Computed values

| formula | symmetry | theory | calculated E_g (direct) [eV] |
|---|---|---|---|
| CuMg2InSe4 | I-42m | HSE | 1.90 |